Computed values

When the (001) surface of WMoC (P21/c) (9.1 Å film) is calculated with PBE, the electronic DOS in a window of about ±0.2 eV centered on the Fermi energy is 0.637 states/eV per atom. When C49 TiSi₂(001) (Cmcm, No. 63) (10.7 Å film) is calculated with PBEsol, the electronic DOS in a window of about ±0.2 eV centered on the Fermi energy is 0.321 states/eV per atom. When InSn(010) (C2/m, No. 12) (10.2 Å film) is calculated with PBEsol, the electronic DOS in a window of about ±0.2 eV centered on the Fermi energy is 0.524 states/eV per atom. When Zr₂CoP(010) (P2₁/m, No. 11) (7.3 Å film) is calculated with PBEsol, the electronic DOS in a window of about ±0.2 eV centered on the Fermi energy is 0.897 states/eV per atom. When the (11-20) surface of β-MoB2 (R-3m) (7.5 Å film) is calculated with PBEsol, the electronic DOS in a window of about ±0.2 eV centered on the Fermi energy is 0.450 states/eV per atom. When a 2D sheet of FeS (P4/nmm, No. 129) (3 layers) is calculated with LDA (remark: doubtful), the electronic DOS in a window of about ±0.2 eV centered on the Fermi energy is 0.535 states/eV per atom. When the (111) surface of NaTl-type LiZn (Fd-3m) (14.0 Å film) is calculated with LDA (remark: doubtful), the electronic DOS in a window of about ±0.2 eV centered on the Fermi energy is 0.352 states/eV per atom. We ran PBEsol on the (100) surface of CoPtNi (P4/nmm) (5.3 Å film) and found that its electronic DOS in a window of about ±0.2 eV centered on the Fermi energy is 1.447 states/eV per atom, its spin polarization near the Fermi level is -66.47 % and its largest local magnetic moment (spin contribution) is 1.867 μB. We ran vdW-DF-cx on HfZrN₂ (P6̄m2, No. 187) and found that its electronic DOS in a window of about ±0.2 eV centered on the Fermi energy is 0.256 states/eV per atom and its average band velocity magnitude at E_F is 6.391 10⁵ m/s. When the (10-10) surface of SiC (P63/mmc) (12.4 Å film) is calculated with PBE, the electronic DOS in a window of about ±0.2 eV centered on the Fermi energy is 0.356 states/eV per atom. When AuSbTe₂(112̄0) (R3m, No. 160) (8.3 Å film) is calculated with PBE, the electronic DOS in a window of about ±0.2 eV centered on the Fermi energy is 0.581 states/eV per atom. When Y2C electride (R-3m) is calculated with r²SCAN+rVV10, the electronic DOS in a window of about ±0.2 eV centered on the Fermi energy is 0.774 states/eV per atom and the average band velocity magnitude at E_F is 2.290 10⁵ m/s. We ran r²SCAN+rVV10 on Fe₄Co(001) (I4/mmm, No. 139) (21.1 Å film) and found that its electronic DOS in a window of about ±0.2 eV centered on the Fermi energy is 0.584 states/eV per atom, its spin polarization near the Fermi level is -56.22 % and its largest local magnetic moment (spin contribution) is 3.103 μB. When NbMo₂(0001) (P3̄m1, No. 164) (14.0 Å film) is calculated with PBE, the electronic DOS in a window of about ±0.2 eV centered on the Fermi energy is 0.819 states/eV per atom. We ran PBEsol on the (100) surface of CeRuPO (P4/nmm) (4.0 Å film) (remark: doubtful) and found that its electronic DOS in a window of about ±0.2 eV centered on the Fermi energy is 1.340 states/eV per atom. We ran PBEsol on Zr₂SiGe (Pmn2₁, No. 31) and found that its electronic DOS in a window of about ±0.2 eV centered on the Fermi energy is 0.245 states/eV per atom. We ran PBEsol on a (111) film of Co (about 10 Å thick) (remark: doubtful: a missing or small moment may come from starting with too little spin, or none) and found that its electronic DOS in a window of about ±0.2 eV centered on the Fermi energy is 2.527 states/eV per atom. We ran PBE on the (110) surface of Heusler Co2MnGa (Fm-3m) (8.1 Å film) and found that its electronic DOS in a window of about ±0.2 eV centered on the Fermi energy is 0.971 states/eV per atom and its largest local magnetic moment (spin contribution) is 3.153 μB. We ran PBEsol on the (110) surface of RuNiAl2 (P4/mmm) (6.3 Å film) and found that its electronic DOS in a window of about ±0.2 eV centered on the Fermi energy is 0.503 states/eV per atom. We ran LDA on TiPtSi2 (Pmn21) and found that its electronic DOS in a window of about ±0.2 eV centered on the Fermi energy is 0.432 states/eV per atom. We ran WC on a (10-10) film of AgTiGe (about 12 Å thick (on the ordered crystal's own axes), with Pd for the outermost Ag) and found that its electronic DOS in a window of about ±0.2 eV centered on the Fermi energy is 0.732 states/eV per atom, its spin polarization near the Fermi level is 8.14 % and its largest local magnetic moment (spin contribution) is 0.912 μB. When Pt₂Si₃(0001) (P6₃/mmc, No. 194) (12.0 Å film) is calculated with PBE, the electronic DOS in a window of about ±0.2 eV centered on the Fermi energy is 0.301 states/eV per atom. When L12 ZrIr₃(111) (11.5 Å film) is calculated with PBE, the electronic DOS in a window of about ±0.2 eV centered on the Fermi energy is 1.023 states/eV per atom. We ran PBE+D3(BJ) on a 2D sheet of HfSnSe₄ (C2/m, No. 12) (1 layer) and found that its electronic DOS in a window of about ±0.2 eV centered on the Fermi energy is 0.193 states/eV per atom.